Computed values

| compound | case | theory | remark | result |
|---|---|---|---|---|
| rutile TiO2 with 1 Sc for Ti and 1 P for Ti in 16 formula units | lowest arrangement found, stress-free, space group Cm, the ideal rutile cell's axes a ≤ b | PBEsol | not checked against measurements; functionals disagree on whether it's polar; undoped rutile TiO2 comes out much too soft; includes local shifts around the defects | site-averaged Ti polar displacement δ_a 0.021 angstrom; avg. Ti polar shift ∥ b 0.021 angstrom; site-averaged Ti polar displacement δ_c 0.022 angstrom |
| perovskite-type SrTiO3/SrSnO3 superlattice with (110) interfaces | 1 and 1 cation planes in turn, stress-free, space group P21, pseudocubic axes a ≤ b | r2SCAN+rVV10 | not checked against measurements; omits the quantum motion that keeps real SrTiO3 non-polar | site-averaged Ti polar displacement δ_a 0.000 angstrom; avg. Ti polar shift ∥ b 0.000 angstrom; site-averaged Ti polar displacement δ_c 0.148 angstrom; formal-charge ionic polarization 11.6 μC/cm² |
| perovskite BaTiO3 with 1 Al and 1 Nb both substituting for Ti per 8 formula units | lowest arrangement found, stress-free, space group Cm, pseudocubic axes a ≤ b ≤ c | LDA | not checked against measurements; includes local shifts around the defects | site-averaged Ti polar displacement δ_a 0.064 angstrom; avg. Ti polar shift ∥ b 0.046 angstrom; site-averaged Ti polar displacement δ_c 0.046 angstrom |